Simulation summary

According to r²SCAN, a Pd-on-Ir substitution (next to 12 Ir) in cubic MoIr7 (Fm-3m) (1 in 28) has a substitutional energy of 0.32 eV. At the MACE-MPA-0 (machine-learned potential) level, Al substituting for Te (6-fold site) in Te4O9 (R-3) (1 in 8) (remark: doubtful: it includes the strain energy of another functional's geometry) shows a substitutional energy of -1.88 eV.